Simulation summary

With MVS, we obtain for the (001) surface of LiVSi2O6 (C2/c) (9.9 Å film) an ionisation energy of 5.18 eV. With DFT (r2SCAN), we obtain for Pd7SnP2 (Fmmm) a V/N of 15.5 A^3/atom. Calculations on CdInSSb (R3m) with DFT (r2SCAN) yield an a-axis length of 4.444 Å, a c of 21.37 Å, a crystallographic density Dx of 5.193 g/cm3, a mean nearest-neighbor separation of 2.628 Å and a shortest interatomic distance of 2.537 Å. Calculations on AuHg2InS4 (Pmn21) with hybrid DFT (HSE06) yield a crystallographic density Dx of 6.800 g/cm3, a mean nearest-neighbor separation of 2.429 Å, an a-axis length of 8.499 Å, a b lattice parameter of 7.148 Å, a c of 6.763 Å and an average distance from Au to its 4 nearest neighbors of 2.721 Å.